Calculated properties

amorphous TiO2 with 4.1 OH per 100 Å² of surface, reaction [C5H5N]H* + HfCl4 → [C5H5N]HfCl3* + HCl at a full inhibitor layer of pyridine (bound by pyridine + H* → C5H6N*; 1.4 per nm²), less one molecule per cell,, A = 1.46 nm² per cell by r2SCAN+rVV10 (remark: one patch of a glass that a learned potential made) => reacting H–Cl bond distance at the saddle point 1.36 Å, reacting Hf–N bond distance at the saddle point 2.56 Å, reacting N–H bond distance at the saddle point 1.65 Å, reacting Hf–Cl bond distance at the saddle point 2.80 Å
amorphous Al2O3 with 7.2 OH per 100 Å² of surface, reaction O-H* + MoO2Cl2 → O-MoO2Cl* + HCl at a full inhibitor layer of butyl(dimethylamino)dimethylsilane (bound by SiMe2(nBu)(NMe2) + H* → SiC6H15* + C2H7N; 2.7 per nm²), less one molecule per cell,, A = 1.11 nm² per cell by r2SCAN+rVV10 (remark: one patch of a glass that a learned potential made; the reference layer relaxed to a lower form; the slab has a lower form) => reacting H–Cl bond distance at the saddle point 1.46 Å, reacting Mo–O bond distance at the saddle point 1.93 Å, reacting O–H bond distance at the saddle point 1.32 Å, reacting Mo–Cl bond distance at the saddle point 2.92 Å
TiN(111) covered by a complete O layer continuing the N sublattice, with H on one third of the O atoms, reaction O-H* + HfCl4 → O-HfCl3* + HCl at a full inhibitor layer of trimethoxy(propyl)silane (bound by Si(nPr)(OMe)3 + H* → SiC5H13O2* + CH4O; 1.8 per nm²), A = 1.62 nm² per cell by r2SCAN+rVV10 (remark: an unconfirmed saddle) => reacting H–Cl bond distance at the saddle point 1.37 Å, reacting Hf–O bond distance at the saddle point 2.14 Å, reacting O–H bond distance at the saddle point 1.58 Å, reacting Hf–Cl bond distance at the saddle point 2.65 Å
amorphous SiO2 with 4.1 OH per 100 Å² of surface, reaction O-H* + HfCl4 → O-HfCl3* + HCl at a full inhibitor layer of 1,2,4-triazole (bound by triazole + OH* → C2H2N3* + H2O; 3.4 per nm²), less one molecule per cell,, A = 1.45 nm² per cell by r2SCAN+rVV10 (remark: one patch of a glass that a learned potential made; the slab has a lower form) => reacting H–Cl bond distance at the saddle point 1.76 Å, reacting Hf–O bond distance at the saddle point 2.35 Å, reacting O–H bond distance at the saddle point 1.04 Å, reacting Hf–Cl bond distance at the saddle point 3.36 Å
Cu2O(100) surface bearing 5.6 bridging OH groups per nm², representing the native oxide of copper, reaction O-H* + MoCl5 → O-MoCl4* + HCl at a full inhibitor layer of (dimethylamino)trimethylsilane (bound by SiMe3(NMe2) + H* → SiC3H9* + C2H7N; 2.8 per nm²), less one molecule per cell,, A = 1.43 nm² per cell by r2SCAN+rVV10 => reacting H–Cl bond distance at the saddle point 1.33 Å, reacting Mo–O bond distance at the saddle point 1.87 Å, reacting O–H bond distance at the saddle point 1.71 Å, reacting Mo–Cl bond distance at the saddle point 2.72 Å
beta-Si3N4 (0001) with 6.0 OH and 6.0 NH groups per nm², reaction O-H* + MoO2Cl2 → O-MoO2Cl* + HCl at a full inhibitor layer of bis(dimethylamino)dimethylsilane (bound by SiMe2(NMe2)2 + H* → SiC4H12N* + C2H7N; 2.0 per nm²), A = 1.50 nm² per cell by r2SCAN+rVV10 (remark: an unconfirmed saddle; the slab has a lower form) => reacting H–Cl bond distance at the saddle point 1.47 Å, reacting Mo–O bond distance at the saddle point 2.04 Å, reacting O–H bond distance at the saddle point 1.30 Å, reacting Mo–Cl bond distance at the saddle point 3.51 Å
amorphous WO3 with 4.1 × 10¹⁴ OH/cm² (model of W native oxide), reaction O-H* + MoO2Cl2 → O-MoO2Cl* + HCl at a full inhibitor layer of acetic acid (bound by AcOH + OH* → C2H3O2* + H2O; 3.4 per nm²), A = 1.46 nm² per cell by r2SCAN+rVV10 (remark: an unconfirmed saddle; one patch of a glass that a learned potential made) => reacting H–Cl bond distance at the saddle point 1.40 Å, reacting Mo–O bond distance at the saddle point 2.63 Å, reacting O–H bond distance at the saddle point 1.41 Å, reacting Mo–Cl bond distance at the saddle point 2.80 Å
amorphous Ta2O5 with 4.7 OH per 100 Å² of surface, reaction O-H* + MoCl5 → O-MoCl4* + HCl at a full inhibitor layer of aniline (bound by aniline + OH* → C6H6N* + H2O; 3.9 per nm²), less one molecule per cell,, A = 1.27 nm² per cell by r2SCAN+rVV10 (remark: one patch of a glass that a learned potential made; the slab has a lower form) => reacting H–Cl bond distance at the saddle point 1.37 Å, reacting Mo–O bond distance at the saddle point 2.26 Å, reacting O–H bond distance at the saddle point 1.52 Å, reacting Mo–Cl bond distance at the saddle point 2.66 Å